crystal & symmetry & system & functional & remark & result \\
\hline
rock-salt PbSe & No. 225 & Ta substitutional on Pb, 1 in 16 & MS-PBEl & doubtful: the moment doesn't fit the electron count, so bands are partly filled on this k-mesh & net spin moment of the cell 2.001 μB; largest spin moment on one atom 1.230 μB \\
Y$_3$Au$_2$Ge$_4$ & No. 12 & - & HSE06 & - & calculated band gap 0.00 eV \\
CaNiSi$_2$ & - & (11$\bar{2}$0) slab, about 8 Å thick (on the ordered crystal's own axes), with Sr for the outermost Ca & r2SCAN & - & density of states within about 0.2 eV of the Fermi level 0.385 states/eV per atom \\
KICl$_2$ & No. 194 & Ba substitutional on K, 1 in 8 & LDA & doubtful: it includes the strain energy of another functional's geometry & substitution energy -1.44 eV \\